gaseous F3NO, name: trifluoramine oxide by binary-encounter-Bethe (BEB) theory on G0W0 levels//ωB97X-D3(BJ) (remark: this method missed its lab check) -> peak electron-impact total ionization cross section (TICS) 6.51 Å²
gaseous ZrCp(OH)2, name: (cyclopentadienyl)dihydroxozirconium by binary-encounter-Bethe (BEB) theory on G0W0 levels//ωB97X-D3(BJ) (remark: not checked against measurements) -> peak electron-impact total ionization cross section (TICS) 21.8 Å², electron impact energy at maximum σ_ion 74 eV
gaseous SnF4(AsH3), name: (arsine)tetrafluorotin by binary-encounter-Bethe (BEB) theory on Hartree-Fock orbitals with an ωB97M-V threshold (remark: this method missed its lab check) -> peak electron-impact total ionization cross section (TICS) 10.4 Å²
gaseous SiBr3, name: tribromosilyl radical by binary-encounter-Bethe (BEB) theory on G0W0 levels//ωB97X-D3(BJ) (remark: this method missed its lab check) -> peak electron-impact total ionization cross section (TICS) 15.9 Å²
gaseous Si(CH2SiMe3)(OMe)3, name: trimethoxy(trimethylsilylmethyl)silane by binary-encounter-Bethe (BEB) theory on Hartree-Fock orbitals with an ωB97M-V threshold (remark: this method missed its lab check) -> peak electron-impact total ionization cross section (TICS) 29.2 Å²
gaseous BI2, name: boron diiodide by binary-encounter-Bethe (BEB) theory on Hartree-Fock orbitals with an ωB97M-V threshold (remark: this method missed its lab check) -> peak electron-impact total ionization cross section (TICS) 12.3 Å²
gaseous MoCl(OH), name: chloro(hydroxo)molybdenum by binary-encounter-Bethe (BEB) theory on G0W0 levels//ωB97X-D3(BJ) (remark: not checked against measurements) -> peak electron-impact total ionization cross section (TICS) 11.5 Å², electron impact energy at maximum σ_ion 72 eV
gaseous GaH2I, name: dihydridoiodogallium by binary-encounter-Bethe (BEB) theory on Hartree-Fock orbitals with an ωB97M-V threshold (remark: this method missed its lab check) -> peak electron-impact total ionization cross section (TICS) 9.16 Å²
gaseous Ge(OH)4, name: tetrahydroxygermane by binary-encounter-Bethe (BEB) theory on G0W0 levels//ωB97X-D3(BJ) (remark: this method missed its lab check) -> peak electron-impact total ionization cross section (TICS) 10.6 Å²
gaseous InH, name: indium monohydride by binary-encounter-Bethe (BEB) theory on G0W0 levels//ωB97X-D3(BJ) (remark: this method missed its lab check) -> peak electron-impact total ionization cross section (TICS) 5.50 Å²
gaseous Ti(OH)3, name: trihydroxotitanium by binary-encounter-Bethe (BEB) theory on G0W0 levels//ωB97X-D3(BJ) (remark: not checked against measurements) -> peak electron-impact total ionization cross section (TICS) 10.3 Å², electron impact energy at maximum σ_ion 90 eV
gaseous GeClBr3, name: tribromochlorogermane by binary-encounter-Bethe (BEB) theory on G0W0 levels//ωB97X-D3(BJ) (remark: this method missed its lab check) -> peak electron-impact total ionization cross section (TICS) 18.7 Å²
gaseous Mo(NH3), name: amminemolybdenum by binary-encounter-Bethe (BEB) theory on G0W0 levels//ωB97X-D3(BJ) (remark: not checked against measurements; a ground state's spin is unsure) -> peak electron-impact total ionization cross section (TICS) 12.0 Å², electron impact energy at maximum σ_ion 58 eV
gaseous NiH(dmamp), name: (1-dimethylamino-2-methyl-2-propoxo)hydridonickel by binary-encounter-Bethe (BEB) theory on Hartree-Fock orbitals with an ωB97M-V threshold (remark: not checked against measurements; its ionization threshold is unsure) -> peak electron-impact total ionization cross section (TICS) 20.9 Å², electron impact energy at maximum σ_ion 86 eV
gaseous GaMe(dmae), name: (2-dimethylaminoethoxo)(methyl)gallium by binary-encounter-Bethe (BEB) theory on Hartree-Fock orbitals with an ωB97M-V threshold (remark: this method missed its lab check) -> peak electron-impact total ionization cross section (TICS) 19.6 Å²
gaseous TaF4(NiPr2), name: (diisopropylamido)tetrafluorotantalum by binary-encounter-Bethe (BEB) theory on G0W0 levels//ωB97X-D3(BJ) (remark: not checked against measurements) -> peak electron-impact total ionization cross section (TICS) 26.9 Å², electron impact energy at maximum σ_ion 88 eV
gaseous [InH3]2, name: indium trihydride dimer by binary-encounter-Bethe (BEB) theory on G0W0 levels//ωB97X-D3(BJ) (remark: this method missed its lab check) -> peak electron-impact total ionization cross section (TICS) 11.1 Å²
gaseous ScI2, name: scandium diiodide by binary-encounter-Bethe (BEB) theory on G0W0 levels//ωB97X-D3(BJ) (remark: not checked against measurements) -> peak electron-impact total ionization cross section (TICS) 15.8 Å², electron impact energy at maximum σ_ion 52 eV
gaseous InH3(NMe3), name: trihydrido(trimethylamine)indium by binary-encounter-Bethe (BEB) theory on G0W0 levels//ωB97X-D3(BJ) (remark: this method missed its lab check) -> peak electron-impact total ionization cross section (TICS) 17.0 Å²
gaseous As(SH), name: (sulfanyl)arsenic by binary-encounter-Bethe (BEB) theory on G0W0 levels//ωB97X-D3(BJ) (remark: this method missed its lab check) -> peak electron-impact total ionization cross section (TICS) 8.78 Å²
gaseous ZrCl3(NHMe), name: trichloro(methylamido)zirconium by binary-encounter-Bethe (BEB) theory on G0W0 levels//ωB97X-D3(BJ) (remark: not checked against measurements) -> peak electron-impact total ionization cross section (TICS) 20.0 Å², electron impact energy at maximum σ_ion 71 eV
gaseous SnHMe2, name: hydridodimethyltin by binary-encounter-Bethe (BEB) theory on Hartree-Fock orbitals with an ωB97M-V threshold (remark: this method missed its lab check) -> peak electron-impact total ionization cross section (TICS) 10.8 Å²
gaseous CH3, name: methyl radical by binary-encounter-Bethe (BEB) theory on G0W0 levels//ωB97X-D3(BJ) (remark: this method missed its lab check) -> peak electron-impact total ionization cross section (TICS) 3.26 Å²
gaseous Ru(allyl)(CO)3, name: (allyl)tricarbonylruthenium by binary-encounter-Bethe (BEB) theory on G0W0 levels//ωB97X-D3(BJ) (remark: not checked against measurements) -> peak electron-impact total ionization cross section (TICS) 23.2 Å², electron impact energy at maximum σ_ion 81 eV
gaseous HtBu-amd, name: N,N'-di-tert-butylacetamidine by binary-encounter-Bethe (BEB) theory on G0W0 levels//ωB97X-D3(BJ) (remark: this method missed its lab check) -> peak electron-impact total ionization cross section (TICS) 34.0 Å²
gaseous Te(SiH3)2, name: bis(silyl)tellurium by binary-encounter-Bethe (BEB) theory on G0W0 levels//ωB97X-D3(BJ) (remark: this method missed its lab check) -> peak electron-impact total ionization cross section (TICS) 15.3 Å²
gaseous InMe(vinyl), name: methyl(vinyl)indium by binary-encounter-Bethe (BEB) theory on Hartree-Fock orbitals with an ωB97M-V threshold (remark: this method missed its lab check) -> peak electron-impact total ionization cross section (TICS) 12.4 Å²
gaseous CuCp(NCMe), name: (acetonitrile)(cyclopentadienyl)copper by binary-encounter-Bethe (BEB) theory on G0W0 levels//ωB97X-D3(BJ) (remark: not checked against measurements) -> peak electron-impact total ionization cross section (TICS) 23.7 Å², electron impact energy at maximum σ_ion 82 eV
gaseous SnMe3F, name: fluorotrimethyltin by binary-encounter-Bethe (BEB) theory on Hartree-Fock orbitals with an ωB97M-V threshold (remark: this method missed its lab check) -> peak electron-impact total ionization cross section (TICS) 13.1 Å²
gaseous WF2Cl4, name: tetrachlorodifluorotungsten by binary-encounter-Bethe (BEB) theory on G0W0 levels//ωB97X-D3(BJ) (remark: not checked against measurements) -> peak electron-impact total ionization cross section (TICS) 19.7 Å², electron impact energy at maximum σ_ion 78 eV
gaseous Se(vinyl), name: vinylselenium by binary-encounter-Bethe (BEB) theory on G0W0 levels//ωB97X-D3(BJ) (remark: this method missed its lab check) -> peak electron-impact total ionization cross section (TICS) 9.75 Å²
gaseous VO(OMe)2, name: dimethoxooxovanadium by binary-encounter-Bethe (BEB) theory on G0W0 levels//ωB97X-D3(BJ) (remark: not checked against measurements) -> peak electron-impact total ionization cross section (TICS) 14.8 Å², electron impact energy at maximum σ_ion 87 eV